According to DFT-PBEsol, magnesium cobalt gallium carbide (MgCo6GaC2) in Fm-3m ((111)-layered antiferromagnetic order) has a mean atomic volume of 10 Å³/atom.